rev-vdW-DF2 gives the band of the Si-O stretch of OH bonded to Si (one mode per cell) at the reacting site after the step O-HfCl3* + H2S → O-HfCl2(SH)* + HCl (earlier: HfCl4 binds at O-H and loses Cl as HCl) on hydroxylated (101) face of α-cristobalite SiO2 with 4.9 OH nm⁻² present as single silanols (simulation cell of 1.6 nm²) (remark: such values missed their lab check in r2SCAN+rVV10; the product may have lower forms) a harmonic wavenumber of 921 cm^-1.